Crystal; Symmetry; Theory; Remark; Result
trigonal TiS2(0001)/tetragonal NaMgAs(001); -; r²SCAN+rVV10; -; "work of separation 0.648 J/m²; shortest distance across 2.81 Å; interface dipole 2.85 eV"
rhombohedral TlBiTe2(0001)/rhombohedral CaGa2As2(10-14); -; r²SCAN+rVV10; -; "work of separation 0.381 J/m²; shortest distance across 2.94 Å; interface dipole -0.256 eV"
SrPd2Bi2; P2_1/m, no. 11; r²SCAN+rVV10; -; volume 25.1 Å³ per atom
GaAs1−xSbx (x = 0.5)/In0.25Al0.0625Ga0.6875As heterostructure, pseudomorphic on In0.25Al0.0625Ga0.6875As(110); -; HSE06 with spin–orbit coupling; -; "electron barrier from the first layer into the second -0.401 eV; hole barrier from the first layer into the second 0.536 eV; calculated first layer's gap 0.852 eV; calculated second layer's gap 0.986 eV"
orthorhombic SrH2(100)/orthorhombic AlGaN2(100) [wurtzite (11-20)]; -; r²SCAN+rVV10; -; "work of separation 2.28 J/m²; shortest distance across 1.69 Å; interface dipole -1.23 eV"
V/ZnSe(110) interface; -; r²SCAN with HSE06 band edges; "this method failed a lab check: a barrier's change between two contacts on one III–V crystal; this method failed a lab check: a barrier's change between two nitrides or other such compounds on Si or Ge"; "electron barrier 0.496 eV; hole barrier 1.79 eV"
cubic Ir(111)/tetragonal ZnF2(101); -; r²SCAN+rVV10; -; "shortest distance across 2.15 Å; interface dipole -0.489 eV"
cubic HfRu(100)/tetragonal BaS3(001); -; r²SCAN+rVV10; this method failed a lab check: work of separation; work of separation 3.80 J/m²
F-43m GaAs(110) on Fm-3m Rb2Se(110); -; r²SCAN+rVV10; -; "work of separation 0.606 J/m²; shortest distance across 2.45 Å; interface dipole 2.68 eV"
P6322 BaAl2O4(0001) on Fd-3m Si(111); -; r²SCAN+rVV10 with HSE06 band edges; -; "valence offset (film less substrate) -2.48 eV; conduction offset (film less substrate) 2.04 eV"
F-43m ThNiSn(110) on I-42d CuAlSe2(110); -; r²SCAN+rVV10; -; "work of separation 1.49 J/m²; shortest distance across 2.30 Å; interface dipole -1.36 eV"
tetragonal ScVO4(100) covered by trigonal TiS2(0001); -; r²SCAN+rVV10 with HSE06 band edges; -; "valence offset (film less substrate) 2.29 eV; conduction offset (film less substrate) -1.23 eV"